MoH(EtCp)2 adsorbed on Mo(110)
functional: rev-vdW-DF2
longest Mo-H bond length within the adsorbate: 2.11 Å